Ca3N (No. 193) by r²SCAN+rVV10 → density 1.91 g/cm³, energy above competing phases 28 meV/atom, cohesive energy 3.53 eV/atom, states at Fermi level 0.46 per eV per atom
BeSbF5 (P21) by DFT-r2SCAN → density 3.36 g/cm³, energy above competing phases 26 meV/atom, cohesive energy 4.43 eV/atom
beryllium carbonate (BeCO3) (No. 14) by r²SCAN+rVV10 → density 2.50 g/cm³, cohesive energy 6.02 eV/atom
K2O (Pnma) by DFT-r2SCAN → density 2.64 g/cm³, energy above competing phases 28 meV/atom, cohesive energy 2.65 eV/atom; vs measured: K2O (Fm-3m): cohesive energy = 2.72 eV per atom (heats of formation); K2O (cubic, Fm-3m): density = 2.32 g/cm³ (293 K, listed as specific gravity)
thallium selenite (Tl2SeO3) (No. 164) by r²SCAN+rVV10 → density 7.32 g/cm³, cohesive energy 3.55 eV/atom
Mg3ZnO4 (No. 221) by DFT-r2SCAN → density 4.46 g/cm³, energy above competing phases 22 meV/atom, cohesive energy 4.86 eV/atom
SrCa3Sn2 (No. 224) by DFT-r2SCAN → density 3.28 g/cm³, cohesive energy 3.16 eV/atom
Mo2AlC MAX phase (No. 194) by DFT-r2SCAN → density 7.26 g/cm³, cohesive energy 5.79 eV/atom, states at Fermi level 0.43 per eV per atom
orthorhombic dicalcium silicide, spin-unpolarized by r²SCAN+rVV10 → density 2.20 g/cm³, cohesive energy 3.64 eV/atom; vs measured: Ca2Si (Pnma): density = 2.12 g/cm³ (X-ray)
thallium iodide (TlI) (No. 194) by r²SCAN+rVV10 → density 6.55 g/cm³, energy above competing phases 30 meV/atom, cohesive energy 2.60 eV/atom; vs measured: TlI (Cmcm): cohesive energy = 2.1 eV per atom; TlI (α, rhombic, Cmcm): density = 7.07 g/cm³ (293 K)
NbMo4Si3 (No. 12) by DFT-PBE → density 7.90 g/cm³, energy above competing phases -6 meV/atom, cohesive energy 6.20 eV/atom, states at Fermi level 0.51 per eV per atom
VOsB4 (No. 51) by DFT-PBE → density 8.93 g/cm³, energy above competing phases 76 meV/atom, cohesive energy 6.87 eV/atom, states at Fermi level 0.30 per eV per atom
Rb6Tl8O6Te (R-3) by r²SCAN+rVV10 → density 6.14 g/cm³, energy above competing phases 182 meV/atom, cohesive energy 2.89 eV/atom
MnMoO4F2 (No. 1) by r²SCAN+U → density 4.44 g/cm³, energy above competing phases 65 meV/atom
ZrIBr (No. 166) by r²SCAN+rVV10 → density 5.93 g/cm³, energy above competing phases 39 meV/atom, cohesive energy 4.21 eV/atom
LiAlSi (F-43m) by DFT-r2SCAN → density 1.99 g/cm³, energy above competing phases -115 meV/atom, cohesive energy 3.53 eV/atom